First-principles data

We ran optB88-vdW on cuprite-type Ag2O (remark: doubtful) and found that its elastic tensor component C11 is 75.04 GPa, its elastic tensor component C12 is 76.34 GPa and its elastic tensor component C44 is -0.95 GPa. We ran GGA-PBE on Cd3SSeTe(010) (Imm2) (thickness t = 8.9 Å) and found that its E_surf is 0.24 J m-2.